First-principles data

Ga in place of one Al atom 2.9 Å below the Al-terminated NiAl(100) surface
functional: rev-vdW-DF2
Δz of Ga from the topmost clean-surface atoms (positive outward): -2.85 angstrom
deviation of the gallium atom from the regular lattice position: 0.01 angstrom
distance between Ga and the closest Ni atom: 2.51 angstrom
distance between Ga and the closest Al atom: 2.87 angstrom
net Bader charge of Ga: 0.16 e
maximum host-atom displacement Δr_max: 0.03 angstrom

one Ga solute atom at a substitutional site 3.4 Å under the FM Ni(100) surface
functional: rev-vdW-DF2
Δz of Ga from the topmost clean-surface atoms (positive outward): -3.43 angstrom
deviation of the gallium atom from the regular lattice position: 0.02 angstrom
distance between Ga and the closest Ni atom: 2.48 angstrom
net Bader charge of Ga: 0.42 e
Δm of the slab: -2.2 μ_B
maximum host-atom displacement Δr_max: 0.05 angstrom